Formula, Symmetry, System, Method, Volume [Å³/atom]
Pb2MgMoO6, I4/m, -1% biaxial strain in the (001) plane, DFT (PBE), 12.8
rhombohedral AgYF2I2, "R3m, #160", -, optB88-vdW, 27.3